Computed values

We ran r2SCAN on CdZn4O5 (space group C2/m) and found that its lowest optical phonon frequency at Γ (imaginary shown as negative) is 95.67 1/cm.
When monoclinic Cu3Sn4 (space group C2/m, #12) (+3.38% shear, axes [100] and [010]) is calculated with PBEsol, the lowest optical phonon frequency at Γ (imaginary shown as negative) is 67.18 1/cm.